DFT results

Within PBE0-D3(BJ)//ωB97X-D3(BJ), the gas-phase ion-pair formation e⁻ + GeCl3(Me-amd) → GeCl2(Me-amd)⁺ + Cl⁻ + e⁻ (Me-amd: N,N'-dimethylacetamidinato) (remark: not checked against measurements) is found to have a 0 K thermochemical limit for the reaction of 6.04 eV.
anatase TiO₂(101), initially without adsorbates, modified by swapping 0.9 O per square nanometre for 2 F apiece (1.16 nm² supercell) was studied in r2SCAN+rVV10 (remark: from a provisional projection), where its ⟨ICOHP⟩ of F–Ti bonds, added F bound to 2 Ti equals -3.22 eV and its mean fluorine–titanium bond order (ICOBI) for added fluorine bound to 2 Ti equals 0.39.
the gas-phase dissociative ionization e⁻ + Ru(allyl)2(CO) → Ru(allyl)2 + CO⁺ + 2 e⁻ was studied in r2SCAN-D4//ωB97X-D3(BJ) (remark: not checked against measurements; a ground state's spin is unsure), where its 0 K thermochemical limit for the reaction equals 16.06 eV.
The reaction HfBr* + F* + HBr(g) → HfBr2* + HF(g) at the added Hf atom (originally bonded to 6 F) on HfF₄(100) plus one HfF₄ unit (1.52 nm² supercell) was studied in RPBE//r2SCAN+rVV10 (remark: not checked against measurements), where its energy change on ligand uptake equals 0.34 eV.
the gas-phase reaction [Mg(nPr)2]2 → 2 Mg(nPr)2 was studied in a collision-limit estimate on r2SCAN-D4//PBE0-D3(BJ) (remark: not checked against measurements), where its log10 of the upper limit to the high-pressure-limit rate constant (s⁻¹) at 200 °C equals 6.0, its log10 of the upper limit to the high-pressure-limit rate constant (s⁻¹) at 300 °C equals 8.4 and its log10 of the upper limit to the high-pressure-limit rate constant (s⁻¹) at 400 °C equals 10.2.
Within RPBE, regular germanium-germanium bond near the interface of GeO₂ on Ge(001) (1.1 Å into the Ge from interface 1, total charge 0, reaction: among the atoms of Ge-Ge + NH3, a step that breaks Ge-Ge, Ge-Ge, Ge-N and N-H and forms Ge-H, Ge-N and Ge-H) (remark: one path at one site in one model; a more direct path may be much lower; not checked against measurements) is found to have an Ea,fwd of 3.04 eV and a reverse barrier of 0.50 eV.
The reaction SiH2Cl2(g) → SiHCl2* + H* (dissociative adsorption) at the two atoms of one dimer (bare Si and bare Si) on Si(001)-(2×1) with all other surface sites capped by Cl (2.36 nm² supercell) was studied in transition-state theory on r2SCAN+rVV10 (remark: this method missed its lab check on barriers), where its base-10 logarithm of the per-site rate (s⁻¹, per free site) of barrier crossing from the gas at 1 Torr and 400 °C equals 2.8, its base-10 logarithm of the per-site rate (s⁻¹, per free site) of barrier crossing from the gas at 1 Torr and 600 °C equals 2.5, its base-10 logarithm of the per-site rate (s⁻¹, per free site) of barrier crossing from the gas at 1 Torr and 800 °C equals 2.3, its base-10 logarithm of the per-site rate (s⁻¹, per free site) of barrier crossing from the gas at 1 Torr and 1000 °C equals 2.2, its log10(k/s⁻¹) from the adsorbed state at 400 °C equals 9.9 and its log10(k/s⁻¹) from the adsorbed state at 600 °C equals 10.4.
Fe_Si in 4H-SiC (4H polytype, charge -2, spin 2, on the hexagonal site of Si, about Cs symmetry, nucleus: Si with 4 C at 1.81 to 1.91 Å, 3.08 Å from the atom with the most spin) was studied in DD-PBE0 on HSE06 geometries (remark: sensitive to the k-mesh), where its Voronoi atomic spin population ρ equals 0.015 electrons.
the gas-phase reaction MoO2Br2 + Si(CH3)(OSiH3)3 → MoO2(CH3)Br + SiBr(OSiH3)3 (second reactant: a molecular model of a methyl; surface modeled: a low-k organosilicate) was studied in PBE0-D3(BJ)//ωB97X-D3(BJ) (ωB97X-V for some structures) (remark: not checked against measurements; another of the model's groups binds in the highest saddle, which may lie too low), where its H(TS) − H(separated reactants) at 298 K on the singlet (S = 0) surface equals 164.0 kJ/mol.
Within ωB97M-V//ωB97X-D3(BJ), the gas-phase dissociative ionization e⁻ + FeCpH(CO)2 → FeH(CO)2⁺ + Cp + 2 e⁻ (remark: not checked against measurements; a ground state's spin is unsure; a structure keeps a stray imaginary mode) is found to have a 0 K thermochemical limit for the reaction of 11.27 eV.
Within r2SCAN-D4/SMD//B3LYP-D4 with no outer waters and a literature proton hydration energy, the aqueous acid–base equilibrium C₂H₄N₃⁺ ⇌ H⁺ + C₂H₃N₃ (ligand, in any protonation state: 1,2,4-triazole) (remark: the same calculation in ωB97M-V/SMD missed its lab check; the method's mean absolute error on like measurements is 3.4 log units) is found to have a dissociation constant (pKa, 25 °C) of 0.2.
Within ωB97X-D3(BJ), the reaction of RhCl₃ with CH₃OH to form Rh(CH₃O)Cl₂ and HCl in the gas phase is found to have a length of the newly formed Rh–O bond in the first product of 1.79 Å, a MBO(Rh–O) for the new bond in the first product of 1.03, a partial atomic charge (Hirshfeld) on Rh in product 1 of 0.48 e, a r_H–Cl (new bond in product 2) of 1.28 Å and a MBO(H–Cl) for the new bond in the second product of 0.99.
Within B3LYP-D4/C-PCM, the transition state in the aqueous cleavage of the P-O bond of [PH(O)2-OCH2CH3]⁻ by acid hydrolysis with H3O⁺ (3 further explicit waters, etchant at 1 mol/L, direct path with no adduct; at this point: P-O forms, P-O breaks and 2 H transfers) is found to have a P–O distance to the leaving group of 2.138 Å, an abs(ν_imag) of 192 cm⁻¹, a bond-forming P–O distance of 2.056 Å and an angle between the incoming and leaving groups at the reaction center of 165 °.
Within ωB97M-V//PBE0-D3(BJ), gaseous Pt(MeCp)HMe2 is found to have a multiplicity of the most stable spin state of 1.
Within r2SCAN+rVV10, the reaction MoCp2H2 → MoH(C5H5)2* + H* (MoCp2H2 = bis(cyclopentadienyl)dihydridomolybdenum) on clean C54-TiSi₂(001) (surface cell area 1.57 nm²) (remark: this method missed its lab check on barriers; a higher saddle may lie on the way; the adsorbed molecule has a nearly broken bond; the slab has a lower form) is found to have an activation energy from the adsorbed state of 0.34 eV.
Within r2SCAN molecular dynamics, one impact of a neutral 36 eV Ar atom on graphite(0001) (incident along the normal, on a line that passes 0.08 Å from C at the top and 1.36 Å from C at the top, slab at 0 K, depths below the host's highest atom, negative above it) (remark: one trajectory, not a mean) is found to have a kinetic energy of the projectile at t = 65.7 fs of 2.19 eV, a kinetic energy of the projectile at t = 78.4 fs of 7.99 eV, a kinetic energy of the projectile at t = 88 fs of 9.21 eV and a kinetic energy of the projectile at t = 97.8 fs of 9.29 eV.
Si₃Ge (P-4m2) with a substitutional Bi concentration of 7.5×10²⁰/cm³ (2.08% of Si lattice sites) (ordered alloy, periodic array of neutral dopants, site beside 2 Si and 2 Ge, at the undoped r2SCAN lattice, site symmetry mm2, no spin-orbit coupling) was studied in LAK on r2SCAN geometries (remark: the same calculation in HSE06 missed its lab check; another form is close in energy, and other methods may prefer it; the sampled k-points may miss some valleys), where its Fermi energy EF above the valence-band maximum (VBM) equals 1.210 eV, its electron optical mass equals 0.465 m₀ and its intraband plasma frequency equals 1.49 eV.
an isolated pair of neutral Y and La atoms (lowest electronic state found, relative to the separate atoms) was studied in scalar-relativistic ωB97M-V (remark: not checked against measurements), where its energy relative to the separated atoms at R = 2.4 Å equals -1.012 eV.
Within ωB97X-D3(BJ), gaseous IrBr4⁻ (triplet, anion of: iridium tetrabromide) is found to have a distance from central Ir to ligand Br of 2.405 Å, a smallest Br–Ir–Br bond angle of 90 ° and a maximum Br-Ir-Br angle of 169 °.
The TSD with Burgers vector 1c in GaN (space group P6₃mc) (Burgers vector [0001], line along [0001], core structure: double 6 ring, with bonds between like atoms, dipole array with cores 19 Å apart) was studied in r2SCAN meta-GGA (remark: not checked against measurements), where its dislocation core energy per unit length (core radius rc = b) equals 2.705 eV/Å, its line energy of the dislocation, sum of core energy and elastic strain energy equals 3.616 eV/Å, its pre-logarithmic factor of the dislocation elastic energy equals 1.311 eV/Å and its dislocation excess volume per unit length equals -0.9 Å³/Å.
Within ωB97M-V//PBE0-D3(BJ), the gas-phase reaction InH2Cl → InH + HCl (remark: not checked against measurements) is found to have a heat of reaction at 298 K (ΔH, negative if exothermic) of 130.2 kJ/mol, a Gibbs energy change on reaction at 298 K and 1 bar of 95 kJ/mol, a Gibbs energy change on reaction at 500 K and 1 bar of 71 kJ/mol and a Gibbs energy change on reaction at 700 K and 1 bar of 48 kJ/mol.
Within rev-vdW-DF2, CH3N(C)CH2CNCH2 adsorbed on Ni(111) (remark: this method missed its lab check) is found to have a formation energy taking CH₄(g), NH₃(g) and H₂(g) as reference states of 5.92 eV.
Within rev-vdW-DF2//r2SCAN+rVV10, atomic O adsorbed on hydroxylated hexagonal La2O3(0001), with 10.0 OH per nm² (adsorbate surface density 0.83 × 10¹⁸ m⁻²) (remark: not checked against measurements; one of several forms of this termination; the surface is metastable, as it has a lower form; a bond of the surface opens) is found to have an adsorption energy, defined as E(adsorbate/surface) − E(surface) − E(free adsorbate) of -1.87 eV and an E(adsorbate/surface) − E(surface) − ½E(O₂) of 1.21 eV.
Within r2SCAN+rVV10, Sc-doped rutile TiO₂ with 2 Sc replacing Ti and 1 O vacancy per 8 formula units ((101) film strained to lattice-match IrO₂, minimum-energy configuration among those sampled, P1 space group) (remark: not checked against measurements) is found to have an avg. bond distance for Ti of 1.904 Å, a shortest Ti bond length of 1.760 Å, an effective coordination number (ECoN) of Ti of 5.2, a maximum Ti displacement from the ideal position of 0.39 Å, an avg. bond distance for Sc of 2.083 Å and a shortest Sc bond length of 2.047 Å.
the gas-phase dissociation CoCp(C2H4)2 → Co(C2H4)2 + Cp was studied in B2GP-PLYP-D3(BJ)//ωB97X-D3(BJ) (remark: not checked against measurements; the double hybrid and the other functionals disagree), where its 0 K bond dissociation energy equals 4.77 eV.
A Cl atom (in Cl3Hf; bonded to Hf) of the adsorbed product of the step HfCl4 → HfCl3* + Cl* on pristine molybdenum (110) substrate (adsorbed at a surface density of 0.89 × 10¹⁴ per cm²) was studied in r2SCAN ΔSCF on r2SCAN+rVV10 geometries (remark: not checked against measurements; the product may have lower forms; a charge-transfer final state, so the main line may lie higher), where its Cl 2p3/2 binding energy plus the adsorbate-free surface's work function minus the 2p3/2 binding energy of Cl bonded to Hf in gaseous HfCl₄ equals -2.66 eV and its core-hole screening part of the Cl 2p3/2 CLS relative to Cl bonded to Hf in an isolated HfCl₄ molecule, with the pre-adsorption surface work function added to the binding energy equals -2.01 eV.
Within r2SCAN ΔSCF, Mg on Ga's site in zinc-blende GaAs (space group F-43m) (charge -1, atom: As with 3 Ga at 2.42 Å and 1 Mg at 2.54 Å, 2.5 Å from the defect) (remark: such values missed their lab check; one k-point can split like atoms by about 0.3 eV) is found to have an As 3d core-level shift relative to the perfect crystal of -0.66 eV, an As 3d initial-state CLS vs. defect-free bulk of -0.75 eV and a core-hole screening component of the arsenic 3d XPS chemical shift vs. the defect-free crystal of 0.09 eV.
a regular Si-N bond near the interface of nitrided SiO2 on the polar faces of 4H-SiC (0.3 Å into the amorphous SiO2 from interface 1, the Si face, (0001), of 4H-SiC against nitrided SiO2, total charge 0, reaction: Si-N + H2 → Si-H + H-N) was studied in RPBE (remark: one path at one site in one model; more than one step, with one saddle converged; not checked against measurements), where its transition-state energy relative to the isolated neutral site and gas-phase H₂ equals 2.63 eV.
a two-atom system of uncharged Li and Ni in free space (collision: head-on, energy: CM frame, electronic state: lowest found) was studied in scalar-relativistic Hartree-Fock (remark: not checked against measurements), where its classical turning point at 3000 eV equals 0.1533 Å.
the gas-phase dissociative electron attachment e⁻ + SnHEt2 → SnHEt + C2H5⁻ was studied in ωB97M-V//ωB97X-D3(BJ) (remark: not checked against measurements), where its 0 K thermochemical limit for the reaction equals 1.78 eV.
Vacancy-assisted iron migration in TiN (space group Fm-3m) (N-site substitutional–vacancy pair, vacancy also on the N site) was studied in r2SCAN meta-GGA, where its net Bader charge of the Fe atom in the transition state equals -1.00 e, its local magnetic moment on Fe in the transition state equals 0.0 μ_B, its V_rel (saddle point) equals 13.8 Å3, its minimum Fe-N distance at the transition state equals 1.85 Å and its minimum Fe-Ti distance at the transition state equals 2.17 Å.
Within a collision-limit estimate on PBE0-D3(BJ), the gas-phase reaction AsH2Me → AsH2 + Me (remark: not checked against measurements) is found to have a log10 of the upper limit to the high-pressure-limit rate constant (s⁻¹) at 200 °C of -10.9, a log10 of the upper limit to the high-pressure-limit rate constant (s⁻¹) at 300 °C of -5.9 and a log10 of the upper limit to the high-pressure-limit rate constant (s⁻¹) at 400 °C of -2.4.